[r2SCAN] monoclinic Ba12Au5O2 (space group C2/m, no. 12): DOS at the Fermi level = 0.73 per eV per atom
[r2SCAN] rhombohedral YAl3Ge3 (space group R-3, no. 148): DOS at the Fermi level = 0.11 per eV per atom